Simulation summary

Formula, Symmetry, Case, Method, Remark, Result
"Mo(110), with half a layer of O in threefold hollows (2×1)", -, "O atom (bonded to C and Hf, and to 2 Mo of the surface) of intact adsorbed Hf(OMe)4, coverage 0.89 per nm²", r²SCAN on r²SCAN+rVV10 geometries, -, "O Bader charge (ground state) -1.20 e; final-state Bader charge of O, including the core-hole charge -0.75 e; increase in the adsorbate's Bader electron population with the core hole (an overestimate of the charge transfer) 0.40"
amorphous HfO2 with 6.7 OH per nm², -, "C atom (bonded to H and 2 C) of intact adsorbed hexafluoroacetylacetone (enol), coverage 0.84 per nm²", HSE06 ΔSCF on r²SCAN+rVV10 geometries, "not checked against measurements; one small patch, and a learned potential made the glass; at best metastable, as a reacted form is lower; a bond of the surface opens", C 1s binding energy minus that of C attached to H and 2 C in gas-phase hexafluoroacetylacetone -2.27 eV
alpha-quartz SiO2, P3221, "Ge on Si's site next to a vacancy of O, charge -1, spin 1/2, about C1 symmetry, nucleus: Si with 4 O at 1.57 to 1.63 Å, 3.27 Å from the atom with the most spin", DD-PBE0 on HSE06 geometries, "a lower, rearranged state exists", spin density integrated over the atom's Voronoi cell 0.010 electrons
amorphous In-Ga-Zn oxide (In:Ga:Zn = 2:2:1), -, "O atom (bonded to 2 Ga and 1 Zn; 3.52 Å from the defect) at interstitial H (charge -1; as a hydroxyl; nearest metals Zn at 2.5 Å, Ga at 2.5 Å, In at 2.7 Å, Ga at 2.8 Å and Ga at 2.8 Å)", r²SCAN, "such values missed their lab check; a learned potential made the glass; metals trap two of the electrons, and in HSE06 such forms are almost never as stable as charge +1", ¹⁷O quadrupole coupling constant (C_Q) 4.74 MHz; quadrupole asymmetry parameter η 0.43
clean TiN(100) surface, -, "reaction Si(nPr)(OMe)3 → C6H15O3Si* + H* (by C-H scission, with the H going to the surface's N; Si(nPr)(OMe)3 = trimethoxy(propyl)silane), surface cell area 1.16 nm²", rev-vdW-DF2//r²SCAN+rVV10, r2SCAN+rVV10 missed its lab check on barriers; crowded by its periodic images, E_a from the adsorbed state 1.44 eV; transition-state energy relative to the separated reactants -0.49 eV
the reaction CH2NH2* → CH2NH* + H* on Al-terminated γ-TiAl(110), -, -, RPBE//rev-vdW-DF2, -, "forward barrier E_a,fwd, referenced to the adsorbed reactant 1.26 eV"
reaction Ru(cymene)(chd)* → Ru(cyclo[C(C(CH3)2)CHCHC(CH3)CHCH])(chd)* + H* on Ru(0001) precovered with 10.1 H per nm², -, "1.59 nm² cell, chd: 1,3-cyclohexadiene, cymene: p-cymene", rev-vdW-DF2, this method missed its lab check on clean surfaces' barriers; the search may have missed a lower arrangement of the layer; any barrier to entering the layer is left out, E_TS − E(gas-phase reactant) -1.09 eV
wurtzite AlN, P63mc, "H on N's site, charge -1, 1 unpaired electron, H relaxed off the site, like an interstitial beside a vacancy, no free-carrier scattering, averaged over directions", PBEsol (partly with r²SCAN force constants) + T-matrix and Boltzmann transport, "the same calculation in r2SCAN missed its lab check on dopants that give free carriers; the defect's scattering is probably a little low; leaves out scattering by the defect's spin or reorientation; the change in the bonds probably reaches beyond the atoms calculated; from a small supercell, whose images affect the defect strongly", "lattice heat conductivity for 1 × 10¹⁷ defects per cubic centimetre at 300 K 311 W/(m K); k_L (300 K, defect conc. 1e18 cm⁻³) 299 W/(m K); κ_L at 300 K with 1 × 10¹⁹ defects/cm³ 232 W/(m K); lattice contribution to the thermal conductivity at 300 K with 1 × 10²⁰ defects per cm³ 103 W/(m K)"
amorphous InGaZnO4 quenched at 3 K/ps, -, "O atom (bonded to 1 In and 3 Zn; 3.34 Å from the defect) at an O vacancy holding one H (charge +1; as H on metal; the missing O was bonded to 2 Ga and 1 Zn; nearest metals Ga at 1.8 Å, Ga at 2.0 Å, Zn at 2.7 Å, Zn at 2.9 Å and Zn at 3.2 Å)", r²SCAN, such values missed their lab check; a learned potential made the glass, ¹⁷O quadrupole coupling constant (C_Q) 0.89 MHz; quadrupole asymmetry parameter η 0.77
4H-SiC (space group P6₃mc) in which B replaces 2.08% of the Si atoms (1.0×10²¹ cm⁻³), -, "periodic array of neutral dopants, site beside 4 C (hexagonal), at the undoped r2SCAN lattice, site symmetry 3m", r²SCAN, "not checked against measurements; another form is close in energy, and other methods may prefer it", (c − c₀)/c₀ expected on cell optimisation -0.177 %; basal-plane strain upon cell relaxation -0.228 %; (Δa/a)/N_dopant -2.10 Å^3; calculated bandgap variation arising from impurity-induced lattice strain alone -0.003 eV
isolated neutral Xe–Re diatomic system, -, "stationary Xe atom bombarded by Re at the stated lab energy, classical treatment, repulsive wall only, lowest state found", scalar-relativistic r²SCAN, not checked against measurements, nuclear stopping cross section at 242 eV 694 eV Å²; nuclear stopping cross section at 725 eV 1350 eV Å²; nuclear stopping cross section at 2418 eV 2560 eV Å²; nuclear stopping cross section at 7255 eV 4310 eV Å²
RP-structured Sr5Ti4O13, -, "(001) film clamped to the lattice of SrVO3, space group Ccce, the ideal Ruddlesden-Popper cell's axes a ≤ b", PBEsol on r²SCAN+rVV10 geometries, not checked against measurements, average strontium Born charge along a 2.47 e; mean strontium dynamical effective charge along the b axis 2.47 e; mean Born effective charge Z*_cc of Sr 2.66 e; average titanium Born charge along a 7.33 e; mean titanium dynamical effective charge along the b axis 7.33 e; mean Born effective charge Z*_cc of Ti 6.12 e
V_Si defect near SiO2-covered Si(001) (model 3), -, "in Si, 3.3 Å from interface 2, site coordinated by 4 Si, E_F at the Si VBM, chemical potential referenced to Si", HISS, one site in one model; a nearby site is lower; a lower state of another sort isn't counted; includes a wider rearrangement of the stack; the defect moves or rebonds away from this site; not checked against measurements, E_f (q = 0) 3.85 eV
"pyridine adsorbed on chlorinated rutile TiO2(110), with 2.6 terminal Cl and 2.6 bridging Cl per nm²", -, molecularly adsorbed at 0.87 per nm², ωB97M-V//r²SCAN+rVV10, not checked against measurements; depends on the slab's thickness, adsorption energy E_ads (negative = exothermic) -1.67 eV
gaseous Ni(O)H, -, name: hydridooxonickel, binary-encounter-Bethe (BEB) theory on Hartree-Fock orbitals with an ωB97M-V threshold, not checked against measurements; Hartree-Fock's electronic state may differ from DFT's; a ground state's spin is unsure, total electron impact ionisation cross-section at 100 eV 4.60 Å²; total electron impact ionisation cross-section at 200 eV 4.10 Å²; total electron impact ionisation cross-section at 500 eV 2.76 Å²; total electron impact ionisation cross-section at 1000 eV 1.79 Å²
180° domain wall on the (21-30) plane in wurtzite ZnSe, -, "IDB* with kinks 2.5 u.c. apart, migration step = shift of the existing kinks, +3% biaxial strain ⊥ c", r²SCAN+rVV10, not checked against measurements, domain-wall energy 130.8 mJ/m²; domain-wall migration barrier per unit area 70.1 mJ/m²; depinning field for rigid motion of the whole domain wall at 0 K 20 MV/cm; change in polarization across the domain wall 109.5 μC/cm2
α-Al2O3, R-3c, "interstitial Cu, charge +2, spin 1/2, about Ci symmetry, nucleus: O with 4 Al at 1.91 to 2.07 Å and 1 Cu at 1.93 Å, 1.93 Å from the atom with the most spin, mean of 4 alike", DD-PBE0 on HSE06 geometries, -, isotropic hyperfine interaction with the oxygen-17 nucleus -33.1 MHz; anisotropic part b of the ¹⁷O hyperfine interaction (A∥ = a_iso + 2b) -13.1 MHz; oxygen-17 quadrupole coupling constant (QCC) 2.32 MHz; spin density integrated over the atom's Voronoi cell 0.066 electrons
"Ir(111) surface carrying 1.3 adsorbed chlorine atoms per nm², with no termination before adsorption", -, 0.76 nm² supercell, rev-vdW-DF2//r²SCAN+rVV10, r2SCAN+rVV10 missed its lab check on level shifts, vacuum level relative to the Fermi level 5.48 eV; ΔWF vs. unmodified surface -0.28 eV
Si-I, -, "As_i defect, chemical potentials referenced to the elemental phases", rev-vdW-DF2 with HSE06 band edges, a lower state may be missing; not checked against measurements, "formation energy for E_F in the middle of the band gap 3.67 eV; energetically most favorable charge state, Fermi level halfway between VBM and CBM 0.00 e"
Si(OSiH3)(OH)F-OSiH3 cluster model of SiO2 at the second transition state of Si–O cleavage by F⁻(aq), -, "3 further explicit waters, etchant at 1 mol/L, associative path; at this point: Si-O breaks", ωB97M-V/SMD//B3LYP-D4, -, WBI of the Si–O bond to the leaving group 0.10; IAO charge on the central Si atom 2.03 e; q_IAO(leaving O) -1.04 e
the gas-phase reaction Pt(acac)2 + H2O → Pt(OH)(acac) + Hacac, -, acac: acetylacetonato, PBE0-D3(BJ), not checked against measurements, "reaction enthalpy ΔH_r at T = 298 K 199.6 kJ/mol; entropy of reaction, ΔS_rxn (T = 298 K, P = 1 bar) 81 J/(mol K)"
gas-phase dissociative electron attachment e⁻ + Ir(Me-amd) → Ir⁻ + Me-amd, -, "Me-amd: N,N'-dimethylacetamidinato", B2GP-PLYP-D3(BJ)//ωB97X-D3(BJ), not checked against measurements, thermochemical reaction threshold ΔE(0 K) 1.79 eV
polar orthorhombic (Pca21) ZrO2 with Se on 6.25% of the anion sites, -, "Zr32O60Se4 supercell, zero stress", r²SCAN+rVV10, not checked against measurements, mean high-frequency relative permittivity 5.65
surface reaction HI* + O* → OH* + I* on the Co(0001) surface, -, -, optB88-vdW//rev-vdW-DF2, not checked against measurements, "reaction energy relative to isolated adsorbed species, without coadsorbate interactions -1.76 eV"